Computed values

According to BEEF-vdW, a neutral vacancy on the vanadium sublattice ($\mathrm{v_{V}}$) in Zr$_{2}$V$_{3}$Pt in #194 (supercell size: 36 atoms) has a density of states within about 0.4 eV of the Fermi energy of 1.111 states/eV per atom.
At the AM05 level, the (100) surface plane of BaSrPtO$_{3}$ in #12 (film thickness 6.5 Å) shows a computed minimum direct band gap of 0.718 eV.
According to HISS+SOC, the (110) surface of TaNbVW in F-43m (11.2 Å film) has a computed energy gap of 0.0 eV.
At the r²SCAN+rVV10 level, the (100) surface plane of TaPt in #51 (film thickness 11.5 Å) shows a density of states within about 0.2 eV of the Fermi energy of 0.890 states/eV per atom.
According to r²SCAN+D3(BJ), the (001) surface plane of MoRu$_{6}$Al$_{5}$ in #71 (film thickness 6.3 Å) has a density of states within about 0.2 eV of the Fermi energy of 0.681 states/eV per atom.
At the r²SCAN level, the (100) surface of HfTi4MoN6 in C2/m (4.5 Å film) shows a surface energy σ of 2.9 J m-2.
At the AM05 level, the (100) surface of matlockite-type BaFI in P4/nmm (11.5 Å film) shows an ionization potential of 4.9 eV.
According to HSE, MgZr$_{3}$N in #47 has a density of states within about 0.4 eV of the Fermi energy of 0.414 states/eV per atom.
According to rev-vdW-DF2, the (11$\bar{2}$0) surface plane of BaZnGa in #194 (film thickness 6.5 Å) (remark: doubtful) has a density of states within about 0.2 eV of the Fermi energy of 0.719 states/eV per atom.
According to MS-PBEl, a neutral vacancy on the hafnium sublattice (VHf) (next to 2 S and 4 Se) in HfZrS$_{2}$Se$_{2}$ in #10 (supercell size: 24 atoms) has a computed widest band gap in the vicinity of the Fermi level of 0.753 eV and a computed E$_{LUMO}$ − E$_{HOMO}$ of 0.753 eV.
At the HISS level, the (11$\bar{2}$0) surface plane of GaAl$_{2}$N$_{2}$P in #156 (film thickness 8.3 Å) shows an ionization potential of 5.4 eV.
According to r²SCAN+rVV10, a tin-on-aluminum substitution (SnAl) (next to 3 Al, 1 Hf and 12 Mn) in HfMn$_{8}$Al$_{3}$ in #156 (on 1 of 9 sublattice sites) (remark: doubtful) has a density of states within about 0.4 eV of the Fermi energy of 0.764 states/eV per atom, a DOS spin polarization near E$_{F}$ of -35.81 %, a total spin moment per cell of 21.81 μ_B and a max. atomic spin moment m$_{s}$ of 3.280 μ_B.
At the HSE level, Si substituting for P (4-fold site) in RbZn4P3 in R-3m (1 in 12) shows a computed E$_{LUMO}$ − E$_{HOMO}$ of 0.000 eV.
At the optB88-vdW level, a neutral vacancy on the indium sublattice (VIn) (site 3 of 4) in Mg$_{2}$In$_{9}$Ga in #123 (supercell size: 24 atoms) shows a density of states within about 0.4 eV of the Fermi energy of 0.445 states/eV per atom.
According to SevenNet-l3i5 (machine-learned potential), a neutral vacancy on the oxygen sublattice (VO) (site 1 of 3) in MgSO$_{4}$ in #31 (24-atom supercell, elemental reference states) has an energy of formation of 2.6 eV.
At the HSE level, an indium-on-palladium substitution (InPd) (site 4 of 4) in Pd$_{9}$CuBi$_{2}$ in #123 (on 1 of 18 sublattice sites) shows a density of states within about 0.4 eV of the Fermi energy of 0.247 states/eV per atom.
According to vdW-DF-C09, InTe in Fm-3m has a density of states within about 0.4 eV of the Fermi energy of 0.450 states/eV per atom.
According to GGA-PBEsol, O substituting for Cl in RbGeF2Cl in P21/m (1 in 6) has a substitution energy E$_{sub}$ of 0.3 eV.
According to r²SCAN+rVV10, HfPdAu$_{2}$ in #59 has a density of states within about 0.2 eV of the Fermi energy of 0.373 states/eV per atom.
At the vdW-DF2 level, the (010) surface plane of MgHf$_{5}$N$_{6}$ in #12 (film thickness 9.5 Å) shows a density of states within about 0.2 eV of the Fermi energy of 0.426 states/eV per atom.
At the r²SCAN level, a neutral Hf vacancy in Hf2CoNi3Si4 in P-4m2 (40-atom cell) shows an average outward relaxation of the first-neighbor shell around the defect of -0.003 angstrom and a largest displacement magnitude among host-lattice atoms of 0.045 angstrom.
At the rev-vdW-DF2 level, a scandium-on-aluminum substitution (ScAl) in ZnAl$_{2}$O$_{4}$ spinel in #227 (on 1 of 16 sublattice sites) (remark: doubtful: it includes the strain energy of another functional's geometry) shows a substitution energy E$_{sub}$ of -0.5 eV.
At the r²SCAN+rVV10 level, the (001) surface plane of AuO in #15 (film thickness 10.2 Å) (remark: doubtful: it includes the strain energy of another functional's geometry) shows a surface energy σ of 1.3 J m-2.
At the TM level, V substituting for Ta in TaIrSi in Pnma (1 in 8) shows a density of states within about 0.4 eV of the Fermi energy of 0.369 states/eV per atom.